With SG4, we obtain for the (001) surface of KICl2 (space group C2/c) (13.0 Å film) a conduction band minimum below the vacuum level of 3.74 eV.

With DFT-PBEsol, we obtain for ordered CsHgBrI0.5Cl1.5 (space group Pm) an electron band mass of 0.46 mₑ.